DFT results

We ran DFT (PBE) on SnGeTe2 (space group P4/mmm) and found that its volume is 30.0 A^3/atom.

We ran DFT (PBE) on MnCrS4 (space group Cmmm) (remark: not the ground state) and found that its volume is 17.4 A^3/atom.

We ran PBE+U on V2CuLiO6 (space group C2/c) and found that its volume is 16.5 A^3/atom.

We ran PET-MAD-S 1.6 (machine-learned potential) on Ba3Si6N2O12 (space group P-3) (under uniaxial strain of +2% in the [1-100] direction) and found that its volume is 13.9 A^3/atom.